Simulation summary

PET-OMAD-S (machine-learned potential) run on B2NP (I-42d) finished: ΔEf = -0.5 eV/atom
vdW-DF-cx run on Ca2SnO4 (calcium orthostannate) (Pbam) finished: ΔEf = -2.8 eV/atom
RPA@r²SCAN run on TiNbC2 (Pmm2) finished: ΔEf = -0.2 eV/atom
PET-OMAD-S (machine-learned potential) run on Au2HgSnSSe3 (Cm) finished: ΔEf = -0.1 eV/atom